First-principles data

Within rVV10, triclinic C10H10Br2N2 (space group P-1) is found to have a longest C bond length in the first coordination shell of 1.479 angstrom.
monoclinic BaCaAl4O8 (space group Pm) (-0.75% biaxial strain parallel to (100)) was studied in PET-OMat-S (machine-learned potential), where its volume equals 12 Å3/atom.